DFT results

monoclinic hafnium oxide in P2_1/c, Ba-F pair (BaHf–FO), 3-fold Hf-coordinated O site, mean distance 2.08 Å, total magnetic moment 1 μB for q = 0 and 0 μB for q = -1 by hybrid DFT (HSE06) (remark: one charge is never the lowest (negative U)) → mass-weighted atomic displacement between the relaxed 0 and -1 charge states 4.90 amu^½ Å, largest atomic displacement between the 0 and -1 charge states 0.29 Å
4H-silicon carbide, N-vacancy pair (NC–VSi), on a hexagonal C lattice site and a quasi-cubic Si lattice site, total spin moment 1 μB in the -2 charge state and 0 μB in the -3 charge state by hybrid DFT (HSE06) → mass-weighted atomic displacement between the relaxed -2 and -3 charge states 0.74 amu^½ Å, largest atomic displacement between the -2 and -3 charge states 0.07 Å